formula & space group & method & remark & energy of mixing from MgCN2 and MgGeN2 in the R-3m structure [meV/atom] \\
\hline
Mg$_{3}$GeC$_{2}$N$_{6}$ & C2/m & TPSS & doubtful: it includes the strain energy of another functional's geometry & 195.0 \\